tetragonal Pd7AgSe2 (#139), V_Pd^× (12-fold site), 30-atom cell, μ_i = μ_i(pure element) by DFT (r2SCAN) => formation energy E_f 1.3 eV
Ba2MgAl3Ge4 (P-4m2), neutral Al vacancy (4-fold site), 30-atom cell, from the pure elements by BLYP (remark: doubtful: it includes the strain energy of another functional's geometry) => formation energy E_f -0.7 eV
trigonal NbW3MoC5 (#156), V_Mo^×, 40-atom cell, μ_i = μ_i(pure element) by DFT (r2SCAN) => formation energy E_f 5.9 eV
orthorhombic InGa3As3Sb (#38), V_Ga^× (next to 2 As and 2 Sb), 32-atom cell, μ_i = μ_i(pure element) by DFT (PBEsol) (remark: doubtful) => formation energy E_f 2.3 eV